With r2SCAN meta-GGA, we obtain for a (01-15)-oriented surface of LiNbO3-type magnesium metagermanate a surface energy of 1.50 J/m².

With r2SCAN meta-GGA, we obtain for a (110)-oriented surface of telluropalladinite (Pd9Te4) a surface energy of 0.72 J/m².

With r2SCAN meta-GGA, we obtain for a (301)-oriented surface of Ni4Pt5 [I4/mmm] a surface energy of 1.74 J/m².

Calculations on a (112)-oriented surface of HgCdTe2 [P-4m2] with r2SCAN+rVV10 yield a surface energy of 0.31 J/m².

Calculations on a (0001)-oriented surface of Y7In8VTe16 [R-3m] with r2SCAN meta-GGA yield a surface energy of 0.16 J/m².

With RPBE, we obtain for a (21-30)-oriented surface of SmMn6Sn6 [P6/mmm] a surface energy of 0.98 J/m².

With r2SCAN meta-GGA, we obtain for the (01-12) surface of SrBiO3 [R3] a surface energy of 0.56 J/m².

Calculations on the (100) surface of Mg7Cd24ZnTe32 [Fmm2] with r2SCAN meta-GGA yield a surface energy of 0.29 J/m².

With r2SCAN meta-GGA, we obtain for a (102)-oriented surface of BaPtGe3 [I4mm] a surface energy of 0.87 J/m².

With r2SCAN meta-GGA, we obtain for a (100)-oriented surface of TaNb6Ga [Pm-3] a surface energy of 2.36 J/m².

Calculations on the (201) surface of TaV3C [Pnma] with DFT (PBEsol) yield a surface energy of 3.16 J/m².

Calculations on a (141)-oriented surface of koutekite (Cu5As2) with r2SCAN meta-GGA (remark: perhaps lowered by a distortion) yield a surface energy of 0.65 J/m².